Computed values

PBE0-D3(BJ)/SMD//B3LYP-D4 with no outer waters predicts that the reaction [MoO2(OH)2(H2O)] + H2O2 ⇌ [MoO2(O2)(H2O)2] + H2O in aqueous solution (ligand, in any protonation state: peroxide) (remark: not checked against measurements, and ωB97M-V/SMD's mean absolute error on binding constants is 8.1 log units) has a log_10 K (25 °C) of 0.7.

ωB97M-V/SMD//B3LYP-D4 with 12 explicit outer waters predicts that [Sn(OH)6]²⁻ + C2H4O2 ⇌ [Sn(C2H3O2)(OH)5]²⁻ + H2O in water (ligand, in any protonation state: acetate) (remark: not checked against measurements, and ωB97M-V/SMD's mean absolute error on binding constants is 1.8 log units) has a log_10 K (25 °C) of 5.2 and a standard reaction free energy ΔG° at 25 °C of -29.8 kJ mol⁻¹.

DLPNO-CCSD(T)/CBS//B3LYP-D4 plus ωB97M-V/SMD solvation with no outer waters gives the reaction [WO2(OH)2(H2O)2] + C2H6O2 ⇌ [WO2(C2H5O2)(OH)(H2O)] + 2 H2O in aqueous solution (ligand, in any protonation state: ethylene glycol) (remark: not checked against measurements, and ωB97M-V/SMD's mean absolute error on binding constants is 8.1 log units) a log_10 K (25 °C) of 3.9.

PBE0-D3(BJ)/SMD//B3LYP-D4 with no outer waters gives the reaction of [WO2F(OH)2(H2O)]⁻ with HF in water to give [WO2F2(OH)(H2O)]⁻ and H2O (remark: not checked against measurements, and ωB97M-V/SMD's mean absolute error on binding constants is 8.1 log units) a log_10 K (25 °C) of 7.9.

PBE0-D3(BJ)/SMD//B3LYP-D4 with no outer waters predicts that the aqueous equilibrium [Zr(OH)4(H2O)2] + C6H8O7 ⇌ [Zr(C6H5O7)(OH)(H2O)4] + H2O (ligand, in any protonation state: citrate) (remark: not checked against measurements, and ωB97M-V/SMD's mean absolute error on binding constants is 8.1 log units) has a log_10 K (25 °C) of 10.6.

ωB97M-V/SMD//B3LYP-D4 with 12 explicit outer waters predicts that the reaction [Ti(OH)4(H2O)2] + C4H4O4 ⇌ [TiO(C4H2O4)(H2O)3] + 2 H2O in aqueous solution (ligand, in any protonation state: maleate) (remark: not checked against measurements, and ωB97M-V/SMD's mean absolute error on binding constants is 1.8 log units) has a log_10 K (25 °C) of 6.5 and a standard reaction free energy ΔG° at 25 °C of -36.9 kJ mol⁻¹.

r2SCAN-D4/SMD//B3LYP-D4 with 12 explicit outer waters gives the aqueous ligand substitution [Ge(OH)4] + H⁺ + Cl⁻ → [GeCl(OH)3] + H2O (remark: not checked against measurements, and ωB97M-V/SMD's mean absolute error on binding constants is 1.8 log units) a log_10 K (25 °C) of -4.1.

r2SCAN-D4/SMD//B3LYP-D4 with 12 explicit outer waters gives the reaction of [TaO(OH)4(H2O)]⁻ with H3PO4 in water to give [Ta(HPO4)(OH)4(H2O)]⁻ and H2O (ligand, in any protonation state: phosphate) (remark: not checked against measurements, and ωB97M-V/SMD's mean absolute error on binding constants is 1.8 log units) a log_10 K (25 °C) of 4.7.

r2SCAN-D4/SMD//B3LYP-D4 with 12 explicit outer waters gives the aqueous equilibrium [Hf(OH)2(H2O)6]²⁺ + HSO4⁻ + H⁺ ⇌ [Hf(SO4)(H2O)7]²⁺ + H2O (ligand, in any protonation state: sulfate) (remark: not checked against measurements, and ωB97M-V/SMD's mean absolute error on binding constants is 1.8 log units) a log_10 K (25 °C) of 6.6.

r2SCAN-D4/SMD//B3LYP-D4 with 12 explicit outer waters gives the aqueous equilibrium [MoO4]²⁻ + H3PO4 ⇌ [MoO2(PO4)(OH)(H2O)]²⁻ (ligand, in any protonation state: phosphate) (remark: not checked against measurements, and ωB97M-V/SMD's mean absolute error on binding constants is 1.8 log units) a log_10 K (25 °C) of -2.5.

DLPNO-CCSD(T)/CBS//B3LYP-D4 plus ωB97M-V/SMD solvation with no outer waters gives the reaction of [TaO(OH)4(H2O)]⁻ with H2O2 in water to give [Ta(O2)(OH)4(H2O)]⁻ and H2O (ligand, in any protonation state: peroxide) (remark: not checked against measurements, and ωB97M-V/SMD's mean absolute error on binding constants is 8.1 log units) a log_10 K (25 °C) of 5.6.

PBE0-D3(BJ)/SMD//B3LYP-D4 with no outer waters predicts that the reaction [Ti(OH)4(H2O)2] + C10H16N2O8 ⇌ [Ti(C10H12N2O8)(H2O)] + 5 H2O in aqueous solution (ligand, in any protonation state: ethylenediaminetetraacetate) (remark: not checked against measurements, and ωB97M-V/SMD's mean absolute error on binding constants is 8.1 log units) has a log_10 K (25 °C) of 29.1.